First-principles data

At the PBE level, trigonal TiNbV2N4 (space group P3m1) (-4.5% equibiaxial strain in (0001)) shows a volume of 11.1 Å³ per atom.
At the LDA level, monoclinic GeSi3C3Sn (space group Pm) (-0.8% equibiaxial strain in (010)) shows a longest distance from Ge to its first shell of neighbours of 2.300 Å and a strain normal to the (010) plane of 0.597 %.